Calculated properties

* 4H-SiC (P63mc) with Al on 0.781% of the C sites (3.8×10²⁰ cm⁻³), periodic array of neutral dopants, site beside 4 Si (quasi-cubic), at the undoped r2SCAN lattice, site symmetry 3m: r²SCAN (remark: not checked against measurements; another form is close in energy, and other methods may prefer it) avg. NN bond length at the Al atom 2.202 Å, min. NN distance of Al 2.175 Å, maximum nearest-neighbor (NN) distance d_max of Al 2.211 Å, off-centre displacement of aluminum 0.05 Å, magnetic moment per dopant atom 1 μB, mean nearest-neighbour distance at the substitution site in the pristine host 1.887 Å
* ZnTe (F-43m) with Al on 3.12% of the Zn sites (5.6×10²⁰ cm⁻³), periodic array of neutral dopants, at the undoped r2SCAN+rVV10 lattice, site symmetry -43m: r²SCAN (remark: not checked against measurements) avg. NN bond length at the Al atom 2.646 Å, off-centre displacement of aluminum 0.00 Å, mean nearest-neighbour distance at the substitution site in the pristine host 2.633 Å